Calculated properties

| Formula | System | Theory | Remark | Result |
|---|---|---|---|---|
| SiHI3 surface species on a Mo3Si(110) slab with silicon termination | - | r2SCAN+rVV10//rev-vdW-DF2 | the same calculation in rev-vdW-DF2 missed its lab check | adsorption energy (negative values indicate binding) -2.22 eV; formation energy (gas-phase references: HI, SiH4, H2) -4.32 eV |
| amorphous InGaZnO4 (cooled at 3 K/ps) | O atom (bonded to 3 Ga; 3.03 Å from the defect) at an O vacancy (charge 0; the missing O was bonded to 1 In, 1 Ga and 2 Zn; nearest metals Zn at 1.7 Å, Ga at 1.8 Å, Zn at 2.3 Å, In at 2.4 Å and Zn at 2.9 Å) | r2SCAN meta-GGA | such values missed their lab check; a learned potential made the glass | ¹⁷O NMR quadrupolar coupling parameter C_Q 4.59 MHz; ηQ 0.70 |
| 4H-silicon carbide | silicon-on-carbon antisite neighboring a vanadium dopant on a silicon site, 4H polytype, charge +2, Cs symmetry, local vibrational mode: the highest of 5, mainly a stretch of C-Si | RPBE at r2SCAN's lattice | may lie within the host's longitudinal optical band | harmonic frequency 980 1/cm |
| polar o-phase (Pca21) ZrO2 (011) film with 8 layers of metal ions and vacuum on both sides | polarization along c, fluorine substituted for oxygen 2:1 on both surfaces, 3 O replaced per surface per 38 Å² cell | r2SCAN+rVV10 | not checked against measurements | effective CN in cation plane 7, counted from the surface toward which the polarization points 6.5; effective CN in cation plane 8, counted from the surface toward which the polarization points 5.7 |